gaseous Ni(dmamp)2, name: bis(1-dimethylamino-2-methyl-2-propoxo)nickel | G0W0@ωB97X-D3(BJ)//ωB97X-D3(BJ) (remark: not checked against measurements) | binding energy of occupied level 31, counted from the highest, with levels of like energy grouped 28.3 eV | binding energy of occupied level 32, counted from the highest, with levels of like energy grouped 29.1 eV | binding energy of occupied level 33, counted from the highest, with levels of like energy grouped 29.3 eV
gaseous Mn(iPr-amd)2, name: bis(N,N'-diisopropylacetamidinato)manganese | G0W0@ωB97X-D3(BJ)//ωB97X-D3(BJ) (remark: not checked against measurements) | binding energy of occupied level 31, counted from the highest, with levels of like energy grouped 18.5 eV | binding energy of occupied level 32, counted from the highest, with levels of like energy grouped 19.8 eV | binding energy of occupied level 33, counted from the highest, with levels of like energy grouped 22.0 eV | binding energy of occupied level 34, counted from the highest, with levels of like energy grouped 23.1 eV | binding energy of occupied level 35, counted from the highest, with levels of like energy grouped 23.1 eV | binding energy of occupied level 36, counted from the highest, with levels of like energy grouped 24.6 eV